We ran r2SCAN on the Mn-Ni-Cu-Ga compound MnNiCuGa (space group F-43m) and found that its DOS(EF) is 0.43 per eV per atom.
When the Pd-Au-Al compound Pd4AuAl (space group Cmmm) is calculated with r2SCAN, the formation energy is -0.4 eV atom⁻¹.